monoclinic FeGe, transition: Curie by r2SCAN linear response, Monte Carlo → Curie temperature from linear-response exchange parameters 842 K; vs expt.: FeGe (B20, P213): Curie temperature 278 K (first-order transition to helical spin order)